DFT results

Task: estimate the rev-vdW-DF2 result for one Cr atom on suspended single-layer 1H-TaS$_{2}$ with two vertically aligned S vacancies, one per face (remark: the same calculation in r2SCAN+rVV10 missed its lab check).
Answer: binding energy at the global-minimum site with respect to the free atom, positive if bound 3.31 eV, penetration transition-state energy vs. free atom -1.38 eV, formation energy at the most stable site, referenced to bulk Cr 1.03 eV, transition-state energy for passing through the sheet, relative to bulk Cr 2.96 eV, energy relative to an adatom on the pristine sheet at its deepest site 0.33 eV and transition-state energy for passing through the sheet, relative to an adatom on the pristine sheet 2.26 eV

Task: estimate the r2SCAN ΔSCF result for Na on Zn's site next to interstitial H in wurtzite ZnO (space group P63mc) (charge 0, atom: O with 1 H at 0.98 Å, 3 Zn at 2.10 to 2.11 Å and 1 Na at 2.27 Å, 1.0 Å from the defect) (remark: such values missed their lab check).
Answer: O 1s core-level binding energy shift from the defect-free crystal 1.90 eV, O 1s initial-state CLS vs. defect-free bulk 1.19 eV and ΔE$_{B}$(O 1s) due to final-state effects (vs. the pristine host) 0.71 eV

Task: estimate the DFT-HSE06 result for Hf$_{0.5}$Zr$_{0.5}$O$_{2}$ with the monoclinic P21/c structure, Cd acceptors on 3.12% of the cation sublattice, O-site vacancies (1.56%) providing charge compensation (unstressed, disorder represented by a single Zr$_{16}$Hf$_{15}$CdO$_{63}$ quasirandom cell) (remark: not checked against measurements).
Answer: minimum pseudocubic lattice parameter 5.147 Å, middle pseudocubic lattice parameter 5.190 Å and longest pseudocubic axis 5.321 Å

Task: estimate the r2SCAN+rVV10 result for the ligand transfer O* + NbCl5 → O-NbCl4* + Cl*, which hands Cl to a top Hf atom (originally bonded to 5 O) on adsorbate-free amorphous HfO$_{2}$ (A = 1.19 nm² per surface cell) (remark: not checked against measurements; one patch of a glass that a learned potential made).
Answer: reactant adsorption energy before reaction (negative means binding) -3.34 eV and ΔE$_{rxn}$ (separated reactants → product) -3.33 eV

Task: estimate the B2GP-PLYP-D3(BJ)//ωB97X-D3(BJ) result for the gas-phase EI fragmentation pathway GeFBr$_{2}$ + e⁻ → GeFBr + Br⁺ + 2e⁻ (remark: not checked against measurements).
Answer: thermochemical threshold at 0 K 13.00 eV

Task: estimate the r2SCAN+rVV10//rev-vdW-DF2 result for the reaction HCl* + O* → OH* + Cl* on W(110) (remark: not checked against measurements).
Answer: energy of reaction with all species adsorbed separately -1.23 eV

Task: estimate the DFT-HSE06 result for interstitial Cl in 3C-SiC (space group F-43m, #216) (ground-state configuration along the migration path) (remark: a rival form or path lies close; not checked against measurements).
Answer: relaxation volume in charge state +1 with the Fermi level at the valence band maximum 17.3 Å3 and relaxation volume ΔV$_{rel}$ of the +1 charge state, Fermi energy at the conduction band edge 16.9 Å3

Q: What does ωB97M-V/SMD//B3LYP-D4 give for the first transition state in the aqueous cleavage of the Si-O bond of Si(OH)2-O in the ring Si(OH)2O(Si(OH)2O) (a cluster model of strained SiO2) by HF with H3O⁺ (3 further explicit waters, etchant at 1 mol/L, its parts already together, associative path; at this point: Si-F forms and 2 H transfers)?
A: The Wiberg bond order (WBO) of the silicon–oxygen bond to the leaving group is 0.65, the IAO charge on the central Si atom is 1.93 e, the partial charge on the leaving oxygen from intrinsic atomic orbital analysis is -1.03 e and the forming-bond Si–F Wiberg index is 0.16.

Task: estimate the PBEsol on r2SCAN geometries result for slip by [1-10] on (001) in TaP (space group I41md) (between atomic planes 1.90 Å apart) (remark: not checked against measurements).
Answer: unstable SFE with out-of-plane relaxation only 1919 mJ/m²

Q: What does ωB97X-D3(BJ) give for gaseous AlCl2(NHMe)⁻ (doublet, anion of: dichloro(methylamido)aluminium)?
A: The Al–Cl distance (center to ligand) is 2.215 Å, the Al-N internuclear distance is 1.825 Å, the Cl–Al–Cl interatomic angle is 110 deg, the narrowest Cl–Al–N angle is 105 deg and the largest angle subtended at Al by Cl and N is 107 deg.

Q: What does r2SCAN + harmonic transition-state theory give for a Si dangling bond (backed by two Si and one O) near the interface of HfO2/SiO2 on Si(001) (0.5 Å into the Si from interface 4, the lower (001) face of Si against SiO2, total charge 0, reaction: Si-H + H2S → Si-SH + H2) (remark: one path at one site in one model; only H's modes are counted; no tunnelling; not checked against measurements)?
A: The hydrogen-to-deuterium isotope effect on the forward reaction rate at 125 °C is 2.2 and the hydrogen-to-deuterium isotope effect on the forward reaction rate at 400 °C is 1.6.

Task: estimate the detailed balance with unit sticking on rev-vdW-DF2 result for N(CH$_{3}$)$_{3}$/CoAl(110) with mixed Al/Co termination (remark: this method missed its lab check on binding energies).
Answer: log₁₀ of the desorption rate coefficient in s⁻¹ at 200 °C 7.6, log₁₀ of the desorption rate coefficient in s⁻¹ at 300 °C 9.1 and log₁₀ of the desorption rate coefficient in s⁻¹ at 400 °C 10.2